Calculated properties

rev-vdW-DF2 predicts that the CH2C/Rh(111) adsorption system has a net QTAIM charge on the adsorbate of -0.29 e, a ΔWF on adsorption, 1.01 nm² per adsorbate of -0.30 eV and a highest harmonic vibrational frequency of the adsorbate of 3081 cm^-1.
rev-vdW-DF2 gives Ti(NH2)CpCl2 adsorbed on N/Ti-terminated TiN(100) a net QTAIM charge on the adsorbate of -0.69 e, a ΔWF on adsorption, 1.07 nm² per adsorbate of 0.39 eV and a highest harmonic vibrational frequency of the adsorbate of 3473 cm^-1.
rev-vdW-DF2 gives Si2H6 on Ni/Si-terminated NiSi(111) with preadsorbed acac (1.9 nm⁻²) (1.54 nm² cell, acac: acetylacetonate) a net QTAIM charge on the adsorbate of -0.02 e, a work-function difference between the surface with and without the adsorbate of 0.07 eV and a highest harmonic vibrational frequency of the adsorbate of 2178 cm^-1.
rev-vdW-DF2 predicts that the AlCl2/Ni(111) adsorption system (remark: some starts fell apart, so it may be short-lived) has a net QTAIM charge on the adsorbate of 0.55 e, a ΔWF on adsorption, 0.85 nm² per adsorbate of 0.41 eV and a highest harmonic vibrational frequency of the adsorbate of 537 cm^-1.
rev-vdW-DF2 gives CH3CH2CH adspecies on the Si termination of C54 TiSi2(111) a net QTAIM charge on the adsorbate of -1.30 e, a ΔWF on adsorption, 1.36 nm² per adsorbate of -0.31 eV and a highest harmonic vibrational frequency of the adsorbate of 3009 cm^-1.
r2SCAN+rVV10 gives adsorbed BF3 on clean NiAl(110) (coverage 1.08 per nm², intact) a net atoms-in-molecules (Bader) charge on the adsorbate of -0.91 e and a ΔΦ_ads of 0.37 eV.
rev-vdW-DF2 predicts that IrH(PF3)4 adsorbed on Ir(111) precovered with 5.0 O per nm² (1.61 nm² cell) has a net QTAIM charge on the adsorbate of -0.04 e, a work-function difference between the surface with and without the adsorbate of -0.20 eV and a highest harmonic vibrational frequency of the adsorbate of 1987 cm^-1.
rev-vdW-DF2 predicts that CH adsorbed on Hf/N-terminated HfN(100) (remark: the program warned about an electronic state) has a net QTAIM charge on the adsorbate of -0.58 e, a ΔWF on adsorption, 1.03 nm² per adsorbate of 0.14 eV and a highest harmonic vibrational frequency of the adsorbate of 2864 cm^-1.
r2SCAN+rVV10 predicts that HCl on Si(110) terminated by one H atom per surface Si atom (coverage 0.80 per nm², intact) has a net atoms-in-molecules (Bader) charge on the adsorbate of -0.02 e and a vacuum-level change caused by the adsorbate of 0.29 eV.
r2SCAN+rVV10 gives atomic H adsorbed on amorphous SiO2 with 4.1 F per nm² (coverage 0.69 per nm²) (remark: distant slab atoms move, so it may depend on the cell's size; one small patch, and a learned potential made the glass; the surface is metastable, as it has a lower form; a bond of the surface opens) a net atoms-in-molecules (Bader) charge on the adsorbate of 0.64 e, a vacuum-level change caused by the adsorbate of -0.16 eV and an absolute net spin population of the adsorbate from Hirshfeld analysis of 0.00 Bohr magnetons.
rev-vdW-DF2 gives the CH2NC/Ru(0001) adsorption system a net QTAIM charge on the adsorbate of -0.49 e, a ΔWF on adsorption, 1.02 nm² per adsorbate of -0.77 eV and a highest harmonic vibrational frequency of the adsorbate of 3138 cm^-1.
r2SCAN+rVV10 predicts that AlI3 adsorbate on a hydroxylated α-Al2O3(0001) surface with a bridging OH coverage of 15.3 per nm² (coverage 0.73 per nm², intact) has a net atoms-in-molecules (Bader) charge on the adsorbate of 0.20 e and a vacuum-level change caused by the adsorbate of 2.13 eV.
rev-vdW-DF2 gives the cyclic fragment cyclo[CH(SiCl2)CHCHCHCH] adsorbed on Si-terminated MoSi2(112) in its tetragonal form (remark: the surface itself rearranges) a net QTAIM charge on the adsorbate of -2.47 e, a ΔWF on adsorption, 1.24 nm² per adsorbate of -0.08 eV and a highest harmonic vibrational frequency of the adsorbate of 2981 cm^-1.
r2SCAN+rVV10 gives SiMe4 adsorbed on chlorinated monoclinic HfO2(-111), with 2.3 terminal Cl and 6.9 bridging Cl per nm² (coverage 0.76 per nm², intact) a net atoms-in-molecules (Bader) charge on the adsorbate of 0.01 e and a vacuum-level change caused by the adsorbate of -0.07 eV.
rev-vdW-DF2 gives H adatom on Mo(110) precovered with 8.0 N atoms per nm² (1.12 nm² cell) a net QTAIM charge on the adsorbate of -0.36 e, a work-function difference between the surface with and without the adsorbate of 0.02 eV and a highest harmonic vibrational frequency of the adsorbate of 1285 cm^-1.
rev-vdW-DF2 predicts that CoH(PF3)3 adsorbed on Co/Si-terminated CoSi(100) has a net QTAIM charge on the adsorbate of -0.54 e, a ΔWF on adsorption, 1.56 nm² per adsorbate of 0.56 eV and a highest harmonic vibrational frequency of the adsorbate of 1324 cm^-1.
rev-vdW-DF2 predicts that Ru(CH3NC(CH3)NCH2)(Me-amd)(CO)2 adsorbed on Ru/Si-terminated CsCl-type RuSi(110) (Me-amd: N,N'-dimethylacetamidinate) (remark: some starts fell apart, so it may be short-lived) has a net QTAIM charge on the adsorbate of -1.70 e, a ΔWF on adsorption, 1.7 nm² per adsorbate of -1.14 eV and a highest harmonic vibrational frequency of the adsorbate of 3068 cm^-1.
rev-vdW-DF2 predicts that the CH3N(C)CH2CNCH2/Co(0001) adsorption system has a net QTAIM charge on the adsorbate of -0.93 e, a ΔWF on adsorption, 0.85 nm² per adsorbate of -1.54 eV and a highest harmonic vibrational frequency of the adsorbate of 3064 cm^-1.
r2SCAN+rVV10 predicts that ZnMe2 adsorbed on β-Si3N4(0001) with 6.0 NH2 and 6.0 NH per nm² (coverage 0.67 per nm², intact) has a net atoms-in-molecules (Bader) charge on the adsorbate of -0.09 e and a vacuum-level change caused by the adsorbate of 0.73 eV.
rev-vdW-DF2 gives surface-bound SiBr3 on (210)-oriented TiSi (silicon termination, axial lengths b < c < a) (remark: some starts fell apart, so it may be short-lived) a net QTAIM charge on the adsorbate of -0.75 e, a ΔWF on adsorption, 0.97 nm² per adsorbate of 0.47 eV and a highest harmonic vibrational frequency of the adsorbate of 392 cm^-1.
rev-vdW-DF2 predicts that SiI on δ-Ni2Si(100), Ni-terminated, in the b < a < c axis setting (remark: a bond is so stretched that an adsorbate may be little more than its pieces) has a net QTAIM charge on the adsorbate of 0.27 e, a ΔWF on adsorption, 1.05 nm² per adsorbate of -0.01 eV and a highest harmonic vibrational frequency of the adsorbate of 323 cm^-1.
rev-vdW-DF2 gives CH3CHC adsorbate on Mo5Si3(110), Si-terminated a net QTAIM charge on the adsorbate of -1.11 e, a ΔWF on adsorption, 1.01 nm² per adsorbate of -0.38 eV and a highest harmonic vibrational frequency of the adsorbate of 3020 cm^-1.
rev-vdW-DF2 gives CH2CCHCH on the silicon-terminated PtSi(011) surface, Miller index referred to axes b < a < c a net QTAIM charge on the adsorbate of -1.30 e, a ΔWF on adsorption, 1.58 nm² per adsorbate of -0.39 eV and a highest harmonic vibrational frequency of the adsorbate of 3104 cm^-1.
r2SCAN+rVV10 gives atomic Cl adsorbed on hydroxylated hexagonal La2O3(0001), with 10.0 OH per nm² (coverage 0.83 per nm²) (remark: one of several forms of this termination; the surface is metastable, as it has a lower form) a net atoms-in-molecules (Bader) charge on the adsorbate of -0.79 e, a vacuum-level change caused by the adsorbate of 1.05 eV and an absolute net spin population of the adsorbate from Hirshfeld analysis of 0.00 Bohr magnetons.